DFT results

PBE gives ordered Na₀.₇₅Li₀.₂₅F [Pm3̄m, cubic] (remark: doubtful: the cell and its end members may not have kept one structure) a ΔE_mix vs. Fm3̄m LiF and Fm3̄m NaF of 50.84 meV per atom.